DFT results

r2SCAN gives Sn₂CGe in P3m1 a ΔH_f of 0.64 eV per atom.

r2SCAN predicts that ordered Sn₀.₂₅Si₀.₇₅Pb in Amm2 (remark: doubtful: the cell and its end members may not have kept one structure) has a Sn₅Si₃–Pb₅Si₃ mixing energy (Amm2 endmembers as reference) of 36.58 meV atom⁻¹.